Calculated properties

GFN1-xTB (tight binding) predicts that SnGeSi4N8 (Pm) (+1% uniaxial strain along [100], other dimensions held) has a hole mass (harmonic mean over directions) of 2.374 m_e, an energy relative to the unstrained cell of 0.856 meV/atom and a uniaxial stress, positive in tension of 2.305 GPa.

DFT (PBEsol) gives AgAlGeO4 (I-4) (+2.4% biaxial strain in the (001) plane) (remark: doubtful) a hole mass (harmonic mean over directions) of 4.605 m_e.

DFT (PBEsol) gives O3-NaScO$_2$ (R$\bar{3}$m, #166) a hole mass (harmonic mean over directions) of 0.965 m_e.

LMBJ gives MgZnSe2 (Pmc21) a hole mass (harmonic mean over directions) of 0.610 m_e.

DFT (r2SCAN) gives CdHgZn$_2$S$_3$Se (Cm, #8) a hole mass (harmonic mean over directions) of 0.319 m_e.

DFT (r2SCAN) gives Mg$_2$Hg$_2$SSe$_3$ (P3m1, #156) a hole mass (harmonic mean over directions) of 0.216 m_e, a shear modulus (Hill average) of 15.53 GPa, a Young's modulus (Hill average) of 42.37 GPa, an elastic constant C11 of 74.04 GPa and an elastic constant C12 of 44.29 GPa.

DFT (r2SCAN) gives antipolar orthorhombic ZrO$_2$ (ε$_{biax}$ = +0.8% in the (001) plane) a hole mass (harmonic mean over directions) of 1.848 m_e, an energy relative to the unstrained cell of 1.667 meV/atom and a mean in-plane stress, positive in tension of 3.194 GPa.

DFT (r2SCAN) gives Rb$_2$CdGeSe$_4$ (C2, #5) (remark: doubtful) a hole mass (harmonic mean over directions) of 1.437 m_e.

hybrid DFT (HSE06) gives Li$_2$MgSiS$_4$ (I$\bar{4}$, #82) (under biaxial strain of +2% in the (001) plane, other dimensions fixed) (remark: doubtful) a hole mass (harmonic mean over directions) of 1.316 m_e.

In experiments on SiC (6H, P63mc), the hole mass is 1 m_e. revTPSS predicts that SiC (P3m1, #156) has a hole mass (harmonic mean over directions) of 0.563 m_e.

r2SCAN+D4 gives C$_6$H$_5$BrN$_2$ (P$\bar{1}$, #2) (remark: doubtful) a hole mass (harmonic mean over directions) of 4.114 m_e.

DFT-LDA gives HfTiSnS6 (P3m1) a hole mass (harmonic mean over directions) of 0.837 m_e.